Computed values

| formula | symmetry | theory | calculated bandgap energy [eV] |
|---|---|---|---|
| YCo2SiP | I4mm | mBEEF | 0.00 |
| ScPd₂ | #70 | DFT-LDA | 0.00 |
| SrPt₂Cd₃ | #191 | DFT (PBEsol) | 0.00 |
| CsSrInI₆ | #149 | LC-ωPBE+SOC | 7.28 |